Computed values

Task: estimate the DFT (PBE) result for rhombohedral ordered Ge0.75Si0.25 in R3m, rhombohedral.
Answer: energy of formation 0.02 eV per atom